DFT results

With r²SCAN+SOC, we obtain for a neutral Mo vacancy defect (site 2 of 2) in ordered TaW$_{0.25}$Mo$_{0.75}$ in Pmmm, orthorhombic (supercell size: 32 atoms) an electronic DOS in a window of about ±0.4 eV centered on the Fermi energy of 0.807 states/eV per atom.

With GGA-PBEsol, we obtain for Ni replacing Au (site 2 of 3) in Au4 Ga3 Y2 Zn1 in C222, orthorhombic (1 of 12 replaced) an electronic DOS in a window of about ±0.4 eV centered on the Fermi energy of 0.502 states/eV per atom.